When (dimethylamino)trimethylsilane adsorbed on NH2-terminated α-cristobalite SiO2(101) (4.9 NH2/nm²) (10 Pa gas pressure, 1.63 nm² cell) is calculated with transition-state theory on r2SCAN+rVV10 (remark: not checked against measurements; the slab has a lower form; the surface is metastable, as it has a lower form), the log10 of the equilibrium fractional coverage by the intact molecule at 250 °C, ignoring reactions is -7.5.